First-principles data

With r2SCAN, we obtain for Sn4NiDy in Cmmm (remark: 4f moments left out) a magnetic moment of 0.00 μB/atom. With r2SCAN, we obtain for PaSbO5 in Cmce a magnetic moment of 0.00 μB/atom. Calculations on tetradymite-type Sb2Te2Se in R-3m with HSE06+D3 yield a magnetic moment of 0.00 μB/atom. With r²SCAN+rVV10, we obtain for InMgGd in P-62m (remark: the magnetic order is undecided) a magnetic moment of 0.00 μB/atom. Calculations on nickel(II) hexachlorostannate(IV) in P-31c with r²SCAN+U+rVV10 yield a magnetic moment of 0.00 μB/atom. With r2SCAN, we obtain for CoScB4 in Pbam a magnetic moment of 0.00 μB/atom. With HSE06+D3, we obtain for Al3AgAs2Te2 in P-4m2 a magnetic moment of 0.00 μB/atom. Calculations on Ir4Ru5 in R-3m with r2SCAN yield a magnetic moment of 0.00 μB/atom. With r2SCAN, we obtain for Sc3Sb2Se in C2/m a magnetic moment of 0.00 μB/atom. With r2SCAN, we obtain for Al7Cu24Pt in Imm2 a magnetic moment of 0.00 μB/atom. Calculations on Cd2Hg2MgTe5 in I-4m2 with r2SCAN yield a magnetic moment of 0.00 μB/atom. With r2SCAN, we obtain for VP2 in C2/m a magnetic moment of 0.00 μB/atom. With r²SCANh, we obtain for Al8Ga7Ag16LuS32 in I-4 a magnetic moment of 0.00 μB/atom. Calculations on Sr7Zr8SnB16O48 in R-3 with r²SCAN0 yield a magnetic moment of 0.00 μB/atom. Calculations on ZnKAs in P4/nmm with r2SCAN yield a magnetic moment of 0.00 μB/atom. With r2SCAN, we obtain for ZrLu2O5 in Pnma a magnetic moment of 0.00 μB/atom. With r2SCAN, we obtain for Ga24IrNb7 in P4/mmm a magnetic moment of 0.00 μB/atom. With rev-vdW-DF2, we obtain for Ho2Te5 in Cmcm (remark: 4f moments left out) a magnetic moment of 0.00 μB/atom. With r²SCANh, we obtain for Sn7TiBa16O32 in C2/m a magnetic moment of 0.00 μB/atom. With r2SCAN, we obtain for Ir3Ni4 in I4/mmm (remark: the magnetic order is undecided) a magnetic moment of 0.00 μB/atom. Calculations on Bi2PbCs2 in Ibam with r²SCAN+rVV10 yield a magnetic moment of 0.00 μB/atom. Calculations on Mg7CdZn24O32 in P1 with r²SCANh yield a magnetic moment of 0.00 μB/atom. Calculations on ordered LiMg0.5Hg0.5 in F-43m with r2SCAN yield a magnetic moment of 0.00 μB/atom. With rev-vdW-DF2, we obtain for S7F48Se in Im-3m a magnetic moment of 0.00 μB/atom.